DFT results

[r2SCAN+DMFT at 600 K with a fixed double counting] L12 FePt3, double counting: fixed, bands: r2scan, kelvin: 600 (remark: with mostly assumed scattering): DMFT power factor in the paramagnetic state at 600 K = 4.3 μW/(cm K²), κ_e(600 K) from paramagnetic DMFT = 36.3 W m-1 K-1
[r2SCAN+DMFT at 600 K with a fixed double counting] HfMnCo4Al2 [P4/mmm], double counting: fixed, bands: r2scan, kelvin: 600 (remark: with mostly assumed scattering): DMFT power factor in the paramagnetic state at 600 K = 3.0 μW/(cm K²), κ_e(600 K) from paramagnetic DMFT = 8.1 W m-1 K-1
[r2SCAN+DMFT at 600 K with a fixed double counting] LiTaCo2 [Fm-3m], double counting: fixed, bands: r2scan, kelvin: 600 (remark: with mostly assumed scattering): DMFT power factor in the paramagnetic state at 600 K = 0.1 μW/(cm K²), κ_e(600 K) from paramagnetic DMFT = 22.9 W m-1 K-1
[r2SCAN+DMFT at 600 K with a fixed double counting] iron monostannide (FeSn) [P4/mmm], double counting: fixed, bands: r2scan, kelvin: 600 (remark: with mostly assumed scattering): DMFT power factor in the paramagnetic state at 600 K = 0.1 μW/(cm K²), κ_e(600 K) from paramagnetic DMFT = 21.6 W m-1 K-1
[PBEsol+DMFT at 600 K] CaMgMnTi3O8 [R3m], double counting: following, bands: pbesol, kelvin: 600 (remark: with mostly assumed scattering): DMFT power factor in the paramagnetic state at 600 K = 12.5 μW/(cm K²), κ_e(600 K) from paramagnetic DMFT = 3.0 W m-1 K-1
[r2SCAN+DMFT at 600 K with J = 0.2 eV and a fixed double counting] Ta4Fe5Sb4 [P-43m], j: 0.2, double counting: fixed, bands: r2scan, kelvin: 600 (remark: with mostly assumed scattering): DMFT power factor in the paramagnetic state at 600 K = 3.6 μW/(cm K²), κ_e(600 K) from paramagnetic DMFT = 1.0 W m-1 K-1
[r2SCAN+DMFT at 600 K with a fixed double counting] Ta7Fe17Ga8 [I4mm], double counting: fixed, bands: r2scan, kelvin: 600 (remark: sensitive to the assumed scattering): DMFT power factor in the paramagnetic state at 600 K = 9.3 μW/(cm K²)
[r2SCAN+DMFT at 600 K with a fixed double counting] MnGe5Te6Se [R3m], double counting: fixed, bands: r2scan, kelvin: 600 (remark: with mostly assumed scattering): DMFT power factor in the paramagnetic state at 600 K = 2.6 μW/(cm K²)